Computed values

film of NbSe2(0001) on CuMnAs(110) by r2SCAN+rVV10 -> smallest cross-interface atomic separation 2.44 Å, V_CPD 1.73 eV
Sc2NbWC3H [R3m] by r2SCAN -> bulk modulus B_0 210 GPa
film of ZnPdF6(01-12) on YScO3(110) by r2SCAN+rVV10 -> separation work 1.70 J m-2, smallest cross-interface atomic separation 1.95 Å, interfacial dipole energy 2.95 eV
Pm-3m KMgF3(100) on I4/mcm AgAuF4(100) by r2SCAN+rVV10 -> separation work 0.551 J m-2, smallest cross-interface atomic separation 2.03 Å, interfacial dipole energy -0.558 eV
Al5MoO9 [P-3] by r2SCAN -> bulk modulus B_0 248 GPa
MgS(100)/cubic ZnS(100) heterointerface, lattice match 2 by r2SCAN+rVV10 with HSE06 band edges -> VBO (MgS − ZnS) -0.413 eV, CBO (MgS − ZnS) 0.0172 eV
Mn4Fe8AlB4 [P-4m2] by r2SCAN -> volume 10.3 A^3/atom
MgBr2(0001)/GaS(0001) heterointerface by r2SCAN+rVV10 with HSE06 band edges -> VBO (MgBr2 − GaS) -1.77 eV, CBO (MgBr2 − GaS) 1.41 eV